Computed values

- CoAgAlAs (Pm): PET-OMat-S (machine-learned potential) (remark: without LO-TO splitting) highest Γ-point phonon frequency 323 cm-1